Computed values

compound & case & functional & remark & shortest bond from adsorbate Ir to surface Ir [Å] & d(Cl_ads–Ir_surf), shortest [Å] & longest Ir–Cl bond in the adsorbed species [Å] \\
\hline
IrCl3 adsorbed on Si-terminated IrSi(011) (axes b < a < c) carrying 19.1 preadsorbed Ir per nm² & in-plane cell area 1.57 nm² & rev-vdW-DF2 & the surface itself rearranges; an adsorbed state may be short-lived; it may split as it lands & 2.59 & 2.33 & 2.52 \\